Simulation summary

We ran ωB97M-V//r2SCAN+rVV10 on a neutral C atom on Si's site in H-passivated Si(001)-(2×1) with +1.5% biaxial in-plane strain (A = 2.44 nm² per surface cell) (remark: r2SCAN+rVV10 missed its lab check) and found that its segregation energy from layer 9 to the surface layer, negative if favorable is -0.95 eV, its E(layer 2) − E(layer 9) is -0.44 eV, its E_seg(9→3), inter-row site, negative = favourable is 0.54 eV, its ΔE_seg (L9 → L4, trough site between dimer rows), <0 favourable is 0.32 eV, its ΔE_seg (L9 → L4, sub-dimer-row site), <0 favourable is -0.48 eV and its segregation energy from layer 9 to layer 6, negative if favorable is -0.03 eV.
We ran RPBE//r2SCAN+rVV10 on a neutral Sn atom on Si's site in clean Si(001)-(2×1) modelled with a four-dimer supercell (A = 1.18 nm² per surface cell) (remark: r2SCAN+rVV10 missed its lab check) and found that its segregation energy from layer 9 to the surface layer, negative if favorable is -1.09 eV, its E(layer 2) − E(layer 9) is -0.33 eV, its E_seg(9→3), inter-row site, negative = favourable is -0.34 eV, its layer-9-to-layer-3 segregation energy, beneath-dimer-row position, negative values favour segregation is -0.15 eV, its ΔE_seg (L9 → L4, trough site between dimer rows), <0 favourable is -0.23 eV and its ΔE_seg (L9 → L4, sub-dimer-row site), <0 favourable is 0.10 eV.
We ran rev-vdW-DF2//r2SCAN+rVV10 on a neutral As atom on Si's site in H-passivated Si(001)-(2×1) (A = 2.36 nm² per surface cell) (remark: r2SCAN+rVV10 missed its lab check) and found that its segregation energy from layer 9 to the surface layer, negative if favorable is 0.38 eV, its E(layer 2) − E(layer 9) is 0.01 eV, its E_seg(9→3), inter-row site, negative = favourable is 0.11 eV, its layer-9-to-layer-3 segregation energy, beneath-dimer-row position, negative values favour segregation is -0.01 eV, its ΔE_seg (L9 → L4, trough site between dimer rows), <0 favourable is 0.07 eV and its ΔE_seg (L9 → L4, sub-dimer-row site), <0 favourable is 0.01 eV.
When a neutral Sb atom on Si's site in clean Si(001)-2x1 (A = 2.36 nm² per surface cell) is calculated with rev-vdW-DF2//r2SCAN+rVV10 (remark: r2SCAN+rVV10 missed its lab check), the segregation energy from layer 9 to the surface layer, negative if favorable is -1.56 eV, the E(layer 2) − E(layer 9) is -0.46 eV, the E_seg(9→3), inter-row site, negative = favourable is -0.34 eV, the layer-9-to-layer-3 segregation energy, beneath-dimer-row position, negative values favour segregation is -0.16 eV, the ΔE_seg (L9 → L4, trough site between dimer rows), <0 favourable is -0.31 eV and the ΔE_seg (L9 → L4, sub-dimer-row site), <0 favourable is -0.20 eV.